Simulation summary

We ran r²SCAN on a Zn-on-Ag substitution in Fe₂AgS₃ (Cmce, no. 64) (1 out of 4) and found that its substitution energy is -0.70 eV.
We ran GGA-PBEsol on a Zn-on-In substitution (site 2 of 2) in In₇AlAs₈ (I4̄m2, no. 119) (1 out of 14) (remark: doubtful) and found that its substitution energy is 0.47 eV.
We ran HSE on a Ga-on-Al substitution in TiTaAl₂ (P4/mmm, no. 123) (1 out of 16) and found that its substitution energy is -0.01 eV.
We ran optPBE-vdW on a Mg-on-Bi substitution (site 1 of 2) in Bi₃Se₄ (R3̄m, no. 166) (1 out of 12) (remark: doubtful: it includes the strain energy of another functional's geometry) and found that its substitution energy is -2.10 eV.